Computed values

[r2SCAN] InGaZnO4 in the amorphous phase, In atom (bonded to 6 O; 3.90 Å from the defect) at an O vacancy (charge 0; the missing O was bonded to 2 In and 1 Zn; nearest metals In at 1.7 Å, In at 2.0 Å, Zn at 2.6 Å, Ga at 3.4 Å and Ga at 3.7 Å) (remark: not checked against measurements; a learned potential made the glass; with the core hole its sign may differ): In 1s binding energy shift in the initial-state approximation, relative to the In mean in the pristine film = -0.15 eV, change in the atom's initial-state In 1s binding energy on introducing the defect = -0.09 eV
[r2SCAN] amorphous In-Ga-Zn-O (In:Ga:Zn = 3:1:2), In atom (bonded to 5 O; 3.98 Å from the defect) at interstitial H (charge +1; as a hydroxyl; nearest metals Ga at 2.7 Å, In at 2.8 Å, In at 2.8 Å, In at 2.8 Å and Zn at 2.9 Å) (remark: not checked against measurements; a learned potential made the glass; includes a lasting rearrangement of the glass; without the cell's charged background, about 0.2 eV higher per unit of positive charge; with the core hole its sign may differ): In 1s binding energy shift in the initial-state approximation, relative to the In mean in the pristine film = -0.20 eV, change in the atom's initial-state In 1s binding energy on introducing the defect = 0.08 eV
[r2SCAN] amorphous In-Zn oxide (In:Zn = 1:1), In atom (neighbours O at 2.05, 2.13, 2.14, 2.25, 2.36 and 2.41 Å; nearest metal Zn at 2.92 Å), defect-free, quenched sample 1 (remark: not checked against measurements; a learned potential made the glass): In 1s binding energy shift in the initial-state approximation, relative to the In mean in the pristine film = -0.19 eV
[r2SCAN] amorphous In-Ga-Zn oxide (In:Ga:Zn = 4:1:1), In atom (bonded to 5 O; 3.93 Å from the defect) at an O vacancy (charge +2; the missing O was bonded to 2 In and 2 Ga; nearest metals Ga at 2.2 Å, In at 2.3 Å, In at 2.5 Å, Ga at 2.8 Å and Zn at 3.3 Å) (remark: not checked against measurements; a learned potential made the glass; includes a lasting rearrangement of the glass; without the cell's charged background, about 0.2 eV higher per unit of positive charge; with the core hole its sign may differ): In 1s binding energy shift in the initial-state approximation, relative to the In mean in the pristine film = -0.05 eV, change in the atom's initial-state In 1s binding energy on introducing the defect = -0.02 eV
[r2SCAN] amorphous In-Ga-Zn-O (In:Ga:Zn = 10:1:1), In atom (bonded to 5 O; 2.54 Å from the defect) at interstitial H (charge +1; as a hydroxyl; nearest metals In at 2.5 Å, In at 2.7 Å, Ga at 2.7 Å, In at 2.8 Å and In at 2.9 Å) (remark: not checked against measurements; a learned potential made the glass; includes a lasting rearrangement of the glass; without the cell's charged background, about 0.2 eV higher per unit of positive charge; with the core hole its sign may differ): In 1s binding energy shift in the initial-state approximation, relative to the In mean in the pristine film = 0.01 eV, change in the atom's initial-state In 1s binding energy on introducing the defect = 0.17 eV
[r2SCAN] amorphous In-Ga-Zn-O (In:Ga:Zn = 2:1:1), In atom (bonded to 5 O; 3.88 Å from the defect) (the lower in shift of 2 such) at an O vacancy holding one H (charge +1; as H on metal; the missing O was bonded to 1 In, 1 Ga and 2 Zn; nearest metals In at 1.9 Å, Zn at 2.0 Å, Zn at 2.1 Å, Ga at 2.2 Å and Ga at 3.6 Å) (remark: not checked against measurements; a learned potential made the glass; without the cell's charged background, about 0.2 eV higher per unit of positive charge; with the core hole its sign may differ): In 1s binding energy shift in the initial-state approximation, relative to the In mean in the pristine film = 0.07 eV, change in the atom's initial-state In 1s binding energy on introducing the defect = -0.03 eV
[r2SCAN] In2O3 in the amorphous phase, In atom (with a share of the trapped electrons; neighbours O at 2.18, 2.20, 2.25 and 2.29 Å; nearest metal In at 2.93 Å; 4.2 Å from the defect) at interstitial H (charge -1; as a hydroxyl; nearest metals In at 2.6 Å, In at 2.7 Å, In at 3.0 Å, In at 3.2 Å and In at 3.2 Å) (remark: not checked against measurements; a learned potential made the glass; it may ionize in a larger cell; metals trap two of the electrons, and in HSE06 such forms are almost never as stable as charge +1; includes a lasting rearrangement of the glass; without the cell's charged background, about 0.2 eV higher per unit of positive charge; with the core hole its sign may differ): In 1s binding energy shift in the initial-state approximation, relative to the In mean in the pristine film = 0.44 eV, change in the atom's initial-state In 1s binding energy on introducing the defect = 0.42 eV
[r2SCAN] amorphous indium-gallium oxide (3:1 In:Ga), In atom (bonded to 6 O; 3.85 Å from the defect) at an O vacancy (charge +2; the missing O was bonded to 4 In and 1 Ga; nearest metals Ga at 2.2 Å, In at 2.2 Å, In at 2.4 Å, In at 2.5 Å and In at 2.6 Å) (remark: not checked against measurements; a learned potential made the glass; includes a lasting rearrangement of the glass; without the cell's charged background, about 0.2 eV higher per unit of positive charge; with the core hole its sign may differ): In 1s binding energy shift in the initial-state approximation, relative to the In mean in the pristine film = -0.05 eV, change in the atom's initial-state In 1s binding energy on introducing the defect = -0.03 eV
[r2SCAN] amorphous In-Ga oxide (In:Ga = 1:1), In atom (bonded to 5 O; 3.50 Å from the defect) at interstitial H (charge +1; as a hydroxyl; nearest metals In at 2.7 Å, Ga at 2.7 Å, In at 2.7 Å, Ga at 2.8 Å and In at 2.9 Å) (remark: not checked against measurements; a learned potential made the glass; includes a lasting rearrangement of the glass; without the cell's charged background, about 0.2 eV higher per unit of positive charge; with the core hole its sign may differ): In 1s binding energy shift in the initial-state approximation, relative to the In mean in the pristine film = 0.04 eV, change in the atom's initial-state In 1s binding energy on introducing the defect = 0.10 eV
[r2SCAN] amorphous In-Ga-Zn oxide (In:Ga:Zn = 4:2:3), In atom (bonded to 6 O; 3.59 Å from the defect) at an O vacancy (charge +2; the missing O was bonded to 1 In, 1 Ga and 1 Zn; nearest metals Zn at 2.0 Å, Ga at 2.5 Å, In at 2.5 Å, Zn at 3.2 Å and Ga at 3.6 Å) (remark: not checked against measurements; a learned potential made the glass; without the cell's charged background, about 0.2 eV higher per unit of positive charge; with the core hole its sign may differ): In 1s binding energy shift in the initial-state approximation, relative to the In mean in the pristine film = 0.26 eV, change in the atom's initial-state In 1s binding energy on introducing the defect = 0.26 eV
[r2SCAN] amorphous In-Ga-Zn-O (In:Ga:Zn = 5:1:3), In atom (bonded to 5 O; 3.42 Å from the defect) at an O vacancy (charge +2; the missing O was bonded to 3 In and 1 Ga; nearest metals In at 2.3 Å, In at 2.3 Å, Ga at 2.5 Å, In at 2.6 Å and In at 3.4 Å) (remark: not checked against measurements; a learned potential made the glass; without the cell's charged background, about 0.2 eV higher per unit of positive charge; with the core hole its sign may differ): In 1s binding energy shift in the initial-state approximation, relative to the In mean in the pristine film = 0.07 eV, change in the atom's initial-state In 1s binding energy on introducing the defect = 0.15 eV
[r2SCAN] amorphous indium-gallium oxide (2:1 In:Ga), In atom (with a share of the trapped electrons; neighbours O at 2.17, 2.19, 2.22 and 2.29 Å; nearest metal In at 2.97 Å; 3.59 Å from the defect) at interstitial H (charge -1; as a hydroxyl; nearest metals In at 2.4 Å, In at 2.6 Å, In at 2.7 Å, In at 2.8 Å and Ga at 3.1 Å) (remark: not checked against measurements; a learned potential made the glass; metals trap two of the electrons, and in HSE06 such forms are almost never as stable as charge +1; without the cell's charged background, about 0.2 eV higher per unit of positive charge; with the core hole its sign may differ): In 1s binding energy shift in the initial-state approximation, relative to the In mean in the pristine film = 0.37 eV, change in the atom's initial-state In 1s binding energy on introducing the defect = 0.58 eV
[r2SCAN] amorphous In-Ga-Zn-O (In:Ga:Zn = 1:2:1), In atom (bonded to 5 O; 3.96 Å from the defect) at an O vacancy (charge 0; the missing O was bonded to 1 In, 2 Ga and 1 Zn; nearest metals Ga at 1.6 Å, In at 1.7 Å, Ga at 2.5 Å, Zn at 2.6 Å and In at 3.8 Å) (remark: not checked against measurements; a learned potential made the glass; with the core hole its sign may differ): In 1s binding energy shift in the initial-state approximation, relative to the In mean in the pristine film = -0.01 eV, change in the atom's initial-state In 1s binding energy on introducing the defect = -0.04 eV